Computed values

Q: What does SOGGA give for Sn₃CdZnO₈ (Cm, monoclinic) (remark: doubtful: it includes the strain energy of another functional's geometry)?
A: The energy of mixing from Cd2Sn3O8 and Zn2Sn3O8 in the C2/m structure is 7.554 meV/atom.